PBE+D3(BJ) run on orthorhombic NbSe8W3 (Imm2, orthorhombic) finished: E_f = -0.62 eV atom⁻¹
PET-OMAD-S (machine-learned potential) run on rock-salt ZrC (Fm-3m) finished: E_f = -0.94 eV atom⁻¹; vs measured: formation enthalpy -44.1 kcal/mol (298 K)